pristine CoSi2(111) terminated by a complete Si–Co–Si triple layer, C atom (in CO; bonded to O, and to Co of the surface) of reacted COS (split into CO (on Co) and S (on Co and Si)), surface coverage 0.91 nm⁻² / PBEsol ΔSCF on r2SCAN+rVV10 geometries (remark: not checked against measurements; other products may be lower) / C 1s core-electron binding energy shift (ΔCEBE) from the C with bonded neighbours O and S in COS vapour, once the pre-adsorption work function is added to the surface value -3.96 eV